We ran rev-vdW-DF2 on r²SCAN+rVV10 geometries on the reaction Si-O + H2S → Si-SH + H-O of one molecule with one Si-O bond in amorphous SiOCN containing 11 atomic percent hydrogen (modeled as Si40O40N18C10H14) (at one 1.66 Å bond picked as typical, with the attacked Si bonded to 2 O, 1 N and 1 C, and the leaving O to 2 Si at an angle of 120° to the bond) (remark: the same calculation in r2SCAN+rVV10 missed its lab check on reaction energies; the glass is a bond-switching model; the attacked bond doesn't fully break) and found that its energy change on reaction, starting from the free gas and the gas-free glass (negative when favoured) is 2.23 eV. We ran rev-vdW-DF2 on Al(CH3)2Cl adsorbed on Al/Co-terminated CoAl(110) precovered with 6.6 Cl per nm² (0.91 nm² cell) (remark: this method missed its lab check on clean surfaces; an adsorbed state may be short-lived; it may split as it lands; it binds differently on the clean surface) and found that its change in adsorption energy relative to the clean surface (positive = weaker binding) is 1.24 eV. When a rearranged configuration of a-InGaZnO4 with surface OH after HCl adsorption at 5.2 molecules/nm² (1.16 nm² cell) is calculated with r²SCAN+rVV10 (remark: a rebuilt layer, which a real surface needn't reach; one patch of a glass that a learned potential made), the mean q_Bader(O) after modification, lifted surface O bonded to 1 added H atoms is -1.21 e. We ran HSE06 on an added N atom (bonded to 3 C at 1.57 to 1.58 Å; 1.1 Å into the 4H-SiC from the interface at the Si face (0001) of 4H-SiC) at a Si dangling bond (backed by three C) with N in place of the Si (charge 0; 1.1 Å into the 4H-SiC from the interface at the Si face (0001) of 4H-SiC) in a stack of SiO2 on the polar faces of 4H-SiC (remark: one small model of the interface) and found that its ground-state IAO charge of N is -0.27 e. When hydrogen interstitial close to the amorphous Y2O3/amorphous SiO2 interface (5.6 Å into the amorphous Y2O3 from interface 2, bonded to 1 O + 1 Y at charge +1, bonded to 4 Y at charge -2, Fermi level at the VBM of amorphous Y2O3, against H2 molecules) is calculated with r2SCAN (remark: one site in one model; the H stays a proton, with its electrons on the stack's own atoms; not checked against measurements), the ΔHf (q = 0) is 1.10 eV. We ran DD-RSH-CAM on a Mo-on-Al substitution (Mo_{Al}) in AlGaSb2 (space group No. 115) (an ordered alloy) and found that its ZPL energy for electron capture by the +1 charge state is 0.71 eV, its dFC (electron capture, initial charge state +1) is 0.18 eV, its mean energy of the phonons coupled to electron capture by a center of charge +1 is 16 meV, its lower limit of the Huang-Rhys parameter for electron capture at q = +1 is 11.0, its classical barrier for nonradiative electron capture in the +1 charge state is 0.38 eV and its PL peak position for radiative electron capture by the +1 charge state is 0.52 eV. When the complex formed by an O vacancy and a La-on-Zr substitution (V_{O}–La_{Zr}) in zircon (ZrSiO4) (charge -2, spin 1/2, about Cs symmetry, nucleus: O with 1 Si at 1.69 Å and 2 Zr at 2.11 to 2.32 Å, 2.32 Å from the atom with the most spin) is calculated with PBEsol on HSE06 geometries, the ¹⁷O isotropic hyperfine coupling constant is 5.36 MHz, the electron–nuclear dipolar coupling constant T for ¹⁷O (A∥ = A_iso + 2T) is 0.70 MHz, the ¹⁷O NQCC is -2.06 MHz and the site spin magnetisation (Voronoi-cell integration) is 0.007 electrons. We ran PBEsol on a lone In ad-atom on Ir(111) (remark: the same calculation in r2SCAN+rVV10 missed its lab check on barriers) and found that its minimum activation energy for surface diffusion by hopping is 0.064 eV. We ran LDA on perovskite SrZrO3 with 2 Zr replaced by Hf in a supercell of 8 formula units (one quasi-random cell, stress-free) (remark: not checked against measurements) and found that its energy of formation from the perovskites, 0.75 SrZrO3 + 0.25 SrHfO3 is 0.6 meV per formula unit. When a Pt-on-As substitution (Pt_{As}) in As2Se3 (space group No. 12) (on the 4i site with 6 Se neighbours at a mean 2.68 Å) is calculated with r²SCAN+rVV10 (remark: this charge state isn't settled), the dNN(Pt–Se) at q = +1 is 2.49 Å, the off-center distance of the Pt dopant, charge state +1 is 0.16 Å, the dNN(Pt–Se) at q = -3 is 2.40 Å and the off-center distance of the Pt dopant, charge state -3 is 1.40 Å. We ran HSE06 on r²SCAN geometries on an In atom (bonded to 5 O at 2.01 to 2.19 Å) in amorphous In-Ga oxide (In:Ga = 3:1) (defect-free, quenched sample 7) (remark: such values missed their lab check, which had only other elements; a learned potential made the glass) and found that its QCC C_Q for In-115 is -93 MHz. We ran PBEsol on r²SCAN+rVV10 geometries on an orthorhombic (Pca2_1) HfO2(001) ferroelectric capacitor with Ti-terminated TiN(111) electrodes at zero bias (8 cation planes thick, rock-salt TiN strained to fit the film, abrupt single-domain model, polarization counted from cubic fluorite, with 1 O added for each outermost cation at its top interface) (remark: not checked against measurements) and found that its shift in the average of the top and bottom electron barriers on switching the polarization from down to up is -0.40 eV and its energy of the up-polarized state relative to the down-polarized state is -0.44 J/m2. When the reactant complex of the gas-phase protolysis Co(Me-amd)2 + HCl → Co(Me-amd)Cl + HMe-amd (quartet; HMe-amd: N,N'-dimethylacetamidine, Me-amd: N,N'-dimethylacetamidinate) is calculated with ωB97M-V//ωB97X-D3(BJ) (remark: not checked against measurements), the enthalpy at 298 K with respect to the infinitely separated reactants is -34.6 kJ mol⁻¹. We ran r²SCAN on r²SCAN+rVV10 geometries on an N atom (in C2H6NSb; bonded to 2 C and Sb) of the adsorbed product of the step O-Sb(NMe2)2* + H → O-Sb(NMe2)* + HNMe2 (earlier: Sb(NMe2)3 binds at O-H and loses NMe2 as HNMe2) on α-cristobalite SiO2(101) with 4.9 single silanols per nm² (coverage 0.61 per nm²) (remark: the product may have lower forms) and found that its Bader charge on N in the ground state is -1.30 e and its ground-state spin moment localized on N is 0.11 Bohr magnetons. We ran PBEsol on random substitution of aluminum by magnesium in AlIr (space group No. 221) (6.1 per 100 lattice sites, or 12% of the Al sites) and found that its r.m.s. atomic displacement √⟨u²⟩ relative to the lattice sites is 0.03 Å and its maximum principal strain of any cell against the equal-volume ideal crystal, uncertainty up to 2 percentage points is 0.1 %. When the band of the symmetric Mo-O stretch of O bonded to Mo (one mode per cell) at the reacting site after the step Ge-H* + MoO2Cl2 → Ge-MoO2Cl* + HCl on Ge(111) with 100% of its topmost atoms present as Ge–H (one H each) (1.2 nm² cell) is calculated with r²SCAN+rVV10 (remark: not checked against measurements; the product may have lower forms), the infrared intensity per cell for polarization perpendicular to the surface is 22 km/mol. We ran transition-state theory on HSE06-D3(BJ)//r²SCAN+rVV10 on the reaction NH3(g) → NH2* + H* (dissociative adsorption; NH2 goes to the Ga atom and H to the N atom) at two bonded surface atoms (bare Ga and bare N) on clean GaN(10-10), strained by +1.5% in its plane (1.35 nm² cell) (remark: r2SCAN+rVV10 missed its lab check on barriers) and found that its base-10 logarithm of the rate constant (s⁻¹) at 700 °C, with the adsorbed state as the initial state is 9.7, its base-10 logarithm of the rate constant (s⁻¹) at 900 °C, with the adsorbed state as the initial state is 10.3 and its base-10 logarithm of the rate constant (s⁻¹) at 1100 °C, with the adsorbed state as the initial state is 10.7. We ran PBEsol on Si3N4 (space group P31c) (α-Si3N4-type structure, in tension along [0001], other stresses relaxed) and found that its σ_true (tension, ε = 30%) is 56.1 GPa and its σ_true (tension, ε = 32.5%) is 49.4 GPa. When Sr on Hf's site next to interstitial H in HfO2 (space group Pca21) (charge -3, C1 symmetry, atom: the defect's H, with 2 Hf, 4 O and 1 Sr as neighbours) is calculated with r2SCAN, the maximum eigenvalue of the atom's 3×3 on-site Hessian block (all other atoms frozen) is 8.04 eV/Å², the on-site force constant along the intermediate principal axis (all other atoms fixed) is 5.99 eV/Å², the on-site IFC (softest axis, other atoms fixed) is 4.62 eV/Å² and the EZP(H) − EZP(D) in the harmonic approximation is 69 meV. When the complex formed by an interstitial H atom and a F-on-O substitution (H_{i}–F_{O}) in zircon-type HfSiO4 (charge -1, spin 1/2, about C1 symmetry) is calculated with r²SCAN on HSE06 geometries (remark: this charge is never the stable one), the N↑ − N↓ summed over all F atoms is 0.03 electrons, the N↑ − N↓ summed over all H atoms is 0.07 electrons, the N↑ − N↓ summed over all Hf atoms is 0.64 electrons, the N↑ − N↓ summed over all O atoms is 0.21 electrons and the N↑ − N↓ summed over all Si atoms is 0.05 electrons. We ran r2SCAN on a Zn atom (bonded to 4 O at 1.84 to 2.14 Å) in amorphous 1:2:1 indium-gallium-zinc oxide (defect-free, quenched sample 6) (remark: such values missed their lab check; a learned potential made the glass) and found that its ⁶⁷Zn quadrupole coupling constant (C_Q) is -32.8 MHz and its quadrupolar asymmetry is 0.65. When an interstitial P atom (P_{i}) in Zn3MgSe4 (space group No. 215) (an ordered alloy) is calculated with r2SCAN (remark: the guest may have taken a host atom's site), the Bader charge of the P atom in charge state +3 is 0.40 e. When Be on Zn's site in MgZnO2 (space group Pmc21) (an ordered alloy) is calculated with r²SCAN with HSE06 band edges + a polaron self-interaction correction (remark: such peaks were too low in GaN), the PL peak position for radiative electron capture by the +1 charge state is 2.13 eV. When the (100) surface of CaO (space group No. 225) (16.8 Å slab, relaxed in the 1×1 cell, cut between atomic planes 2.40 Å apart, with Ca and O outermost on both sides, for the Ca atom 2.37 Å below the outermost atom) is calculated with r2SCAN, the outward relaxation relative to the bulk-terminated position is 0.00 Å, the displacement parallel to the surface from the ideal bulk site is 0.00 Å, the Bader charge is 1.51 e and the closest Ca-O contact is 2.342 Å.